According to HSE, the (0001) surface of Co3Ni in P63/mmc (7.9 Å film) (remark: doubtful: the cells may be in different spin or electronic states, so their differences needn't come from the stated change) has a work function φ of 4.45 eV.
At the N12 level, the (001) surface of Ta6W5Ru in Immm (20.3 Å film) shows a work function φ of 4.50 eV.